Calculations on Sr3ZrAl2O9 (#164) with MACE-MPA-0 (machine-learned potential) yield a V/N of 12 Å^3/atom.